DFT results

With HSE, we obtain for BaRh2SnAs in I4mm, No. 107 a density of states within about 0.4 eV of the Fermi level of 0.352 states/eV per atom.